TaNbC2 (space group R-3m), (11-20) surface, 6.3 Å film by DFT-PBEsol => surface formation energy 3.5 J/m²
rutile vanadium dioxide (space group P4_2/mnm, tetragonal), (100)-oriented surface, film 11.3 angstroms in thickness by DFT-PBEsol => surface formation energy 0.7 J/m²
Cs2InAlBr4Cl2 (space group I4/mmm, tetragonal), (100)-oriented surface, film 15.8 angstroms in thickness by WC (remark: doubtful: it includes the strain energy of another functional's geometry) => surface formation energy 0.2 J/m²
D0a TaNi3, (100)-oriented surface, film 8.5 angstroms in thickness by PET-OMat-S (machine-learned potential) => surface formation energy 2.3 J/m²
AlNbN2 (space group R-3m), (11-20) surface, 4.3 Å film by PET-MAD-S 1.6 (machine-learned potential) => surface formation energy 3.0 J/m²
PdCoO2 delafossite, (11-20)-oriented surface, film 8.4 angstroms in thickness by DFT-PBE (remark: doubtful: it includes the strain energy of another functional's geometry) => surface formation energy 1.5 J/m²
NaBiS2 (space group Fdd2), (010) surface, 5.8 Å film by DFT-PBE (remark: doubtful: it includes the strain energy of another functional's geometry) => surface formation energy 0.2 J/m²
cubic gallium phosphide, (110)-oriented surface, film 15.4 angstroms in thickness by DFT-PBE => surface formation energy 0.7 J/m² [expt.: surface energy = 1.9 J/m² (zinc-blende, (110) face)]
FeB4 (space group Pnnm), (010) surface, 7.9 Å film by DFT-r2SCAN (remark: doubtful: it includes the strain energy of another functional's geometry) => surface formation energy 3.8 J/m²
TaNbN (space group P3m1, trigonal), (11-20)-oriented surface, film 6.2 angstroms in thickness by DFT-PBEsol => surface formation energy 3.0 J/m²
W2Mo (space group Cmmm, orthorhombic), (010)-oriented surface, film 4.8 angstroms in thickness by DFT-PBE => surface formation energy 3.8 J/m²
CaPd2As2 (space group I4/mmm, tetragonal), (100)-oriented surface, film 8.6 angstroms in thickness by PET-OMAD-S (machine-learned potential) => surface formation energy 0.8 J/m²
Al6P2As3Sb (space group Cm, monoclinic), (010)-oriented surface, film 6.1 angstroms in thickness by DFT-PBE => surface formation energy 0.7 J/m²
L12 Ni3Fe, (111)-oriented surface, film 6.0 angstroms in thickness by DFT-PBE (remark: doubtful: it includes the strain energy of another functional's geometry) => surface formation energy 2.0 J/m²
orthorhombic nickel germanide, (100)-oriented surface, film 5.3 angstroms in thickness by DFT-PBE (remark: doubtful: it includes the strain energy of another functional's geometry) => surface formation energy 1.7 J/m²
Ni2AsBi (space group P-6m2, hexagonal), (11-20)-oriented surface, film 5.7 angstroms in thickness by DFT-r2SCAN => surface formation energy 0.9 J/m²